First-principles data

ZrHf2Mg3N6 [C2/m], electron transport | HSE06 with spin–orbit coupling | 600 K Seebeck coefficient when doped to 1e+18 carriers per cubic centimeter: -578 μV/K | 600 K Seebeck coefficient when doped to 1e+19 carriers per cubic centimeter: -380 μV/K | 600 K Seebeck coefficient when doped to 1e+20 carriers per cubic centimeter: -193 μV/K | 600 K Seebeck coefficient when doped to 1e+21 carriers per cubic centimeter: -59 μV/K
Ga2Th [P6/mmm], valence-band holes | r2SCAN with spin–orbit coupling (remark: The undoped crystal's own electrons and holes change the coefficient by 10 μV/K or more up to 10²¹ per cm³ at 300 K, up to 10²¹ at 600 K and up to 10²¹ at 900 K, and the second set's often at heavier doping and lower temperature too. Those values, of which some even have their sign reversed, hang on the overlap, and on giving electrons and holes the same relaxation time. r2SCAN can close a real gap) | 600 K Seebeck coefficient when doped to 1e+18 carriers per cubic centimeter: -55 μV/K | 600 K Seebeck coefficient when doped to 1e+19 carriers per cubic centimeter: -55 μV/K | 600 K Seebeck coefficient when doped to 1e+20 carriers per cubic centimeter: -54 μV/K | 600 K Seebeck coefficient when doped to 1e+21 carriers per cubic centimeter: 10 μV/K